Calculated properties

[r2SCAN on HSE06 geometries] AlN, Pt_Al, charge +1, spin 1, about C3v symmetry, nucleus: N with 3 Al at 1.94 Å and 1 Pt at 2.03 Å, 2.03 Å from the atom with the most spin (remark: in a test radical the isotropic part was over 25% off the all-electron value): ¹⁴N isotropic hyperfine coupling constant = 1.36 MHz, dipolar hyperfine coupling T of ¹⁴N (A∥ = A_iso + 2T) = -0.98 MHz
[PBEsol] perovskite polymorph of PbTiO₃, (111) film at +2% biaxial strain, space group Cm, pseudocubic axes a ≤ b ≤ c, single domain at 0 K and fixed strain (remark: the same calculation in r2SCAN+rVV10 missed its lab check; the cell is polar, so this may be a frozen ferroelectric's response; r2SCAN+rVV10 missed a lab check of how strain shifts anatase's soft mode): P_ind normal to the film (E = 1 MV/cm, softer sense) = 13.34 μC/cm², out-of-plane W_st at 1 MV/cm (softer field polarity) = 6.81 J/cm³
[HSE06-D3(BJ)//r2SCAN+rVV10] β-Ga₂O₃(010) hydroxylated to 5.8 terminal OH and 5.8 bridging OH per nm², etch step *Ga + *OH + HI(g) → *Ga-I + H2O(g) (HI turning OH into H2O), 1.37 nm² cell (remark: not checked against measurements; a barrierless path may exist; a higher saddle may lie on the way; the saddle covers only a later part of the step): activation energy barrier with the start of the path taken as zero = 0.26 eV, transition-state energy relative to the separated reactants = -1.10 eV
[harmonic transition-state theory on optB88-vdW//rev-vdW-DF2] HCOOH* → COOH* + H* on ethylbenzene-precovered Mo(321) (1.2 molecules/nm²), 1.67 nm² cell, PhEt: ethylbenzene (remark: the same calculation in rev-vdW-DF2 missed its lab check on clean surfaces' barriers): log10 k_fwd (s⁻¹) at 200 °C = 9.6, log10 k_fwd (s⁻¹) at 300 °C = 10.1, log10 k_fwd (s⁻¹) at 400 °C = 10.6, base-10 logarithm of the per-site reverse rate constant in s⁻¹ at 300 °C and unit coverages = 3.8
[PBEsol] Ti adatom on the Si-terminated C49 TiSi₂(110) surface, top atoms shifted to the lowest form found in the cut's own cell (remark: the same calculation in r2SCAN missed its lab check on pure metals' adatoms; its lowest form is Si vacancy plus Ti on Si's site plus 2 × Si adatom; a lower path may exist; a lower form of the defect may exist; may not be converged with the cell's size; may include the magnetism of the slab's underside; uses lower magnetic states in which it wasn't relaxed; this form of the face wouldn't be stable in equilibrium): transition-state energy above the lowest-lying metastable state on the migration path across [001] = 2.34 eV, E‡ for migration at right angles to [001], relative to the unreconstructed defect configuration = 2.06 eV
[HSE06 on r2SCAN geometries] SiC in F4̄3m, no. 216, B dopant on the Si sublattice at the C-core Lomer dislocation (pure edge), Burgers vector 1/2⟨110⟩, line along ⟨110⟩, glide plane (001), core structure: 5/7 ring, one defect per 12.3 Å of line (remark: the same calculation in r2SCAN missed its lab check in Si; the crystal between the cell's cores is strongly sheared): dislocation binding energy with the Fermi level at the middle of the band gap, positive if attractive, defect charge -1 in the bulk and 0 at the dislocation core = 1.11 eV, dislocation binding energy of the defect with charge +1, positive if attractive = 2.92 eV, dislocation binding energy of the defect with charge 0, positive if attractive = 1.83 eV, dislocation binding energy of the defect with charge -1, positive if attractive = 1.03 eV
[PBEsol] one-layer AgLaP₂S₆ sheet adopting the CuInP₂S₆ structure, relaxed from a polar start, dipole pointing down (remark: not checked against measurements): VBM relative to the vacuum level above = -6.353 eV, E_CBM w.r.t. the vacuum above the top surface = -4.018 eV
[HSE06 on r2SCAN geometries] amorphous oxide of Ga and Zn in the atomic ratio 1:5, Ga atom (neighbours O at 1.81, 1.83 and 1.86 Å; H at 1.64 Å; nearest metal Zn at 2.88 Å; 1.64 Å from the defect) at an O vacancy holding two H (charge +2; as one H on metal and a hydroxyl; the missing O was bonded to 1 Ga and 3 Zn; nearest metals Ga at 1.7 Å, Zn at 2.1 Å, Zn at 2.1 Å, Zn at 2.3 Å and Zn at 3.4 Å) (remark: such values missed their lab check; a learned potential made the glass): ⁷¹Ga quadrupolar coupling constant C_Q = 11.4 MHz, η (EFG) = 0.37
[rev-vdW-DF2] O2 adsorbed on Rh(111) precovered with 9.9 CO per nm², 1.01 nm² cell: shortest O–Rh bond length between adsorbate and surface = 1.97 Å, O–O bond length in the adsorbate = 1.40 Å
[HSE06] an adatom of F on free-standing monolayer MoS2 (2H) under 4% biaxial tension (remark: depends on the cell's size; such values missed their lab check): (0/1−) acceptor level above the valence band = 1.32 eV, (0/1−) acceptor level below the conduction band = -0.04 eV, position of the 0/-1 defect transition level relative to E_vac = -4.83 eV
[LAK on r2SCAN geometries] non-crystalline In–Ga–Zn oxide with [In]:[Ga]:[Zn] = 2:3:1, In atom (bonded to 6 O; 2.40 Å from the defect) at interstitial H (charge -1; as a hydroxyl; nearest metals Ga at 2.1 Å, Ga at 2.3 Å, In at 2.4 Å, Zn at 2.7 Å and Zn at 3.2 Å) (remark: such values missed their lab check, which had only other elements; a learned potential made the glass; the structure isn't a minimum in HSE06; metals trap two of the electrons, and in HSE06 such forms are almost never as stable as charge +1): ¹¹⁵In quadrupole coupling C_Q (eQV_zz/h) = 236 MHz
[PBEsol] Ta in Im-3m, kink in the step along [1-11] on the (110) surface, unreconstructed, from the vicinal (15 10 -3) surface with kinks 10.4 Å apart and terraces 9.1 Å wide, mean over the Ta atoms with 12 neighbours within 3.41 Å: z − z_bulk (z along the outward normal of the vicinal surface) = 0.05 Å, mean signed deviation of bond lengths from their bulk values = -0.2 %, occupied d-band center relative to the Fermi level = -1.68 eV